Computed values

formula & functional & remark & result & experiment \\
\hline
Pbcn Rh2S3(010) on P6322 SrTa4O11(10-12) & r2SCAN+rVV10 with HSE06 band edges & - & valence-band offset (Rh$_{2}$S$_{3}$ minus SrTa$_{4}$O$_{11}$) 1.94 eV; conduction-band offset (Rh$_{2}$S$_{3}$ minus SrTa$_{4}$O$_{11}$) -1.82 eV & - \\
I-42d ZnSnP2(100) on F-43m CuBr(100), fit 2 & r2SCAN+rVV10 & not checked against measurements & valence-band offset (ZnSnP$_{2}$ minus CuBr) 0.00 eV; conduction-band offset (ZnSnP$_{2}$ minus CuBr) 0.42 eV & - \\
cubic CaSe(100) grown on tetragonal Cu$_{2}$ZnSiTe$_{4}$(001) & r2SCAN+rVV10 with HSE06 band edges & - & valence-band offset (CaSe minus Cu$_{2}$ZnSiTe$_{4}$) -1.09 eV; conduction-band offset (CaSe minus Cu$_{2}$ZnSiTe$_{4}$) 0.88 eV & - \\
tetragonal ZrO$_{2}$(001) grown on tetragonal ZnF$_{2}$(100) & r2SCAN+rVV10 with HSE06 band edges & - & valence-band offset (ZrO$_{2}$ minus ZnF$_{2}$) 1.51 eV; conduction-band offset (ZrO$_{2}$ minus ZnF$_{2}$) 1.05 eV & - \\
F-43m BeTe(110) on I-42d ZnSnAs2(110) & HSE06 & not checked against measurements & valence-band offset (BeTe minus ZnSnAs$_{2}$) -0.38 eV; conduction-band offset (BeTe minus ZnSnAs$_{2}$) 1.34 eV & - \\
cubic ZnRh$_{2}$O$_{4}$(100) grown on cubic Si(100) & r2SCAN+rVV10 with HSE06 band edges & - & valence-band offset (ZnRh$_{2}$O$_{4}$ minus Si) -1.47 eV; conduction-band offset (ZnRh$_{2}$O$_{4}$ minus Si) 0.35 eV & - \\
P63mc BeO(10-10) on F-43m InP(100) & r2SCAN+rVV10 with HSE06 band edges & - & valence-band offset (BeO minus InP) -3.51 eV; conduction-band offset (BeO minus InP) 4.70 eV & - \\
cubic ZnSe(100) grown on cubic AlAs(100), lattice match 2 & r2SCAN+rVV10 with dielectric-dependent hybrid r2SCAN band edges & - & valence-band offset (ZnSe minus AlAs) -0.23 eV & the interface of ZnSe with AlAs: valence band offset 0.4 eV (AlAs's edge is the higher) \\
cubic InP(100) grown on tetragonal Sr$_{3}$Ti$_{2}$O$_{7}$(001) & r2SCAN+rVV10 with HSE06 band edges & - & valence-band offset (InP minus Sr$_{3}$Ti$_{2}$O$_{7}$) 1.85 eV; conduction-band offset (InP minus Sr$_{3}$Ti$_{2}$O$_{7}$) -0.23 eV & - \\
Fm-3m SrF2(111) on Fmmm Cs2P3(111) & r2SCAN+rVV10 with HSE06 band edges & - & valence-band offset (SrF$_{2}$ minus Cs$_{2}$P$_{3}$) -6.48 eV; conduction-band offset (SrF$_{2}$ minus Cs$_{2}$P$_{3}$) 1.21 eV & - \\
tetragonal AlGaAs$_{2}$(001) [zincblende (100)] grown on tetragonal ZnSiAs$_{2}$(100), lattice match 4 & r2SCAN+rVV10 with dielectric-dependent hybrid r2SCAN band edges & not checked against measurements & valence-band offset (AlGaAs$_{2}$ minus ZnSiAs$_{2}$) -0.18 eV; conduction-band offset (AlGaAs$_{2}$ minus ZnSiAs$_{2}$) -0.09 eV & - \\
I41/amd TiO2(112) on Fm-3m KF(100) & r2SCAN+rVV10 with HSE06 band edges & - & valence-band offset (TiO$_{2}$ minus KF) 0.06 eV; conduction-band offset (TiO$_{2}$ minus KF) -4.75 eV & - \\
cubic Bi$_{4}$Si$_{3}$O$_{12}$(100) grown on 4H SiC(11-20) & r2SCAN+rVV10 with HSE06 band edges & - & valence-band offset (Bi$_{4}$Si$_{3}$O$_{12}$ minus SiC) -1.81 eV & - \\
cubic AlAs(110) grown on tetragonal CdSnP$_{2}$(110), lattice match 4 & HSE06 & this method missed its lab check & valence-band offset (AlAs minus CdSnP$_{2}$) -0.27 eV; conduction-band offset (AlAs minus CdSnP$_{2}$) 0.50 eV & - \\
P-3m1 Ag2BaS2(0001) on Immm CsO(010) & r2SCAN+rVV10 with HSE06 band edges & - & valence-band offset (Ag$_{2}$BaS$_{2}$ minus CsO) -1.36 eV; conduction-band offset (Ag$_{2}$BaS$_{2}$ minus CsO) -2.60 eV & - \\
orthorhombic Cu$_{2}$MgSiS$_{4}$(110) grown on tetragonal YVO$_{4}$(110) & r2SCAN+rVV10 with HSE06 band edges & - & valence-band offset (Cu$_{2}$MgSiS$_{4}$ minus YVO$_{4}$) 3.35 eV; conduction-band offset (Cu$_{2}$MgSiS$_{4}$ minus YVO$_{4}$) 2.01 eV & - \\